Calculations on a neutral O vacancy (V(O)) in monteponite (CdO) (32-atom cell, O-rich growth conditions) with SCAN (remark: doubtful: it includes the strain energy of another functional's geometry) yield a formation enthalpy of 3.29 eV.

With GGA-PBE, we obtain for Hg2As3I (C2/c) (remark: without LO-TO splitting) a top zone-centre optical mode of 247 cm^-1.